Simulation summary

tetragonal Co$_2$NiAl in I4/mmm, no. 139, palladium atom occupying a nickel lattice site, sublattice concentration 1/8 | PET-OMat-S (machine-learned potential) | substitution energy 0.07 eV
rhombohedral Mg$_2$Cu$_3$Zn in R$\bar{3}$m, no. 166, lithium atom occupying a zinc lattice site, sublattice concentration 1/4 | rev-vdW-DF2 (remark: doubtful: it includes the strain energy of another functional's geometry) | substitution energy 0.32 eV
monoclinic CsBrF$_4$ in C2/m, no. 12, selenium atom occupying a bromine lattice site (site 2 of 2), sublattice concentration 1/4 | LAK (remark: doubtful: it includes the strain energy of another functional's geometry) | substitution energy -1.75 eV
monoclinic Th$_3$B$_2$C$_3$ in P2/m, no. 10, gallium atom occupying a boron lattice site, sublattice concentration 1/8 | r²SCAN | substitution energy 1.04 eV